Calculated properties

a HZO(010) slab (Pmmn) (5.4 Å film) was studied in PBE, where its CBM depth below vacuum equals 2.1 eV.